According to r²SCAN+rVV10, a surface Cu atom (bonded to 9 Cu, and to C of the adsorbate; level with the adsorbate-free surface's top heavy atom; one of 3 alike) beside intact adsorbed C2H5 on bare Cu(111) (coverage 1.14 per nm²) has a shortest bond length Cu-Cu of 2.47 Å, a longest bond length Cu-Cu of 2.56 Å and a bond length Cu-C (to the adsorbate) of 2.26 Å.